Calculations on the reaction O-H* + Hf(NMe2)4 → O-Hf(NMe2)3* + HNMe2 (Hf(NMe2)4 = tetrakis(dimethylamido)hafnium) at a full inhibitor layer of dichlorodimethylsilane (bound by SiMe2Cl2 + H* → SiC2H6Cl* + HCl; 3.3 per nm²), less one molecule per cell, on amorphous HfO₂ surface bearing 6.7 OH groups per nm² (1.19 nm² cell, gas at 10 Pa) with transition-state theory on ωB97M-V//r²SCAN+rVV10 (remark: not checked against measurements; one patch of a glass that a learned potential made; the top may be a constrained point on the way into the layer; with estimated vibrations) yield a log10 of the site-normalized net reaction rate in s⁻¹ at 150 °C, with competing channels neglected of -0.7, a log10 of the site-normalized net reaction rate in s⁻¹ at 250 °C, with competing channels neglected of -1.8 and a log10 of the site-normalized net reaction rate in s⁻¹ at 350 °C, with competing channels neglected of -2.6. Calculations on MoO2Cl2 adsorbed on a full inhibitor layer of phenol (bound by phenol + OH* → C6H5O* + H2O; 4.1 per nm²), less one molecule per cell, on amorphous SiO₂ surface bearing 4.1 OH groups per nm² (1.45 nm² cell) with transition-state theory on optB88-vdW//r²SCAN+rVV10 (remark: not checked against measurements; one patch of a glass that a learned potential made; the slab has a lower form; with estimated vibrations) yield a common logarithm of k_des in s⁻¹ for the molecularly adsorbed species leaving intact at 250 °C of 11.5 and a common logarithm of k_des in s⁻¹ for the molecularly adsorbed species leaving intact at 400 °C of 12.6. Calculations on the reaction [C7H6O]* + Ru(tmm)(CO)3 → [C7H6O]Ru(tmm)(CO)2* + CO (Ru(tmm)(CO)3 = tricarbonyl(trimethylenemethane)ruthenium) at a full inhibitor layer of benzaldehyde (bound by benzaldehyde → benzaldehyde*; 2.2 per nm²), less one molecule per cell, on bare (100) face of TiN (1.78 nm² cell) with r²SCAN+rVV10 (remark: not checked against measurements; from a constrained structure, not a true saddle) yield an energy of the transition state with respect to the separated reactants of 0.47 eV and an Ea from the adsorbed state of 1.50 eV. Calculations on the reaction [C11H26NSi]* + Hf(NMe2)4 → NMe2* + [C11H26NSi]Hf(NMe2)3* (Hf(NMe2)4 = tetrakis(dimethylamido)hafnium) at a full inhibitor layer of (dimethylamino)dimethyl(octyl)silane (bound by SiMe2(nOct)(NMe2) → SiC11H26N* + CH3*; 1.3 per nm²) on bare W(110) (1.48 nm² cell, gas at 10 Pa) with transition-state theory on rev-vdW-DF2//r²SCAN+rVV10 (remark: not checked against measurements; from a constrained structure, not a true saddle; its electronic state is in doubt; with estimated vibrations) yield a log10(k/s⁻¹) from the adsorbed state at 250 °C of -17.4. Calculations on HfCl4 adsorbed on a full inhibitor layer of (dimethylamino)dimethyl(3,3,3-trifluoropropyl)silane (bound by SiMe2(C2H4CF3)(NMe2) → SiC7H15NF3* + ½ H2; 1.9 per nm²), less one molecule per cell, on clean (0001) facet of Ru (1.57 nm² cell, gas at 10 Pa) with transition-state theory on r²SCAN+rVV10 (remark: not checked against measurements; with estimated vibrations) yield a log₁₀ of the equilibrium fractional surface coverage of the undissociated molecule at 250 °C, reactions excluded of 0.0.